Simulation summary

We ran DFT (PBEsol) on Ga₂Al₂As₃Sb [Pm, no. 6] and found that its heat of formation is -0.30 eV per atom.
When Sr₂Ag₂AsBi [P6̄m2, no. 187] is calculated with PET-MAD-S 1.6 (machine-learned potential), the bulk modulus is 45 GPa.
We ran r2SCAN meta-GGA on a freestanding sheet of PdTaNbSe₆ (remark: doubtful: it includes the strain energy of another functional's geometry) and found that its heat of formation is -0.75 eV per atom.
When TiO2 [Pnma] is calculated with GW (G0W0 from PBEsol), the computed lowest direct band-gap energy E_dir is 5.370 eV. Measurements on TiO2 (anatase, I41/amd) find a smallest direct gap of 3.5 eV.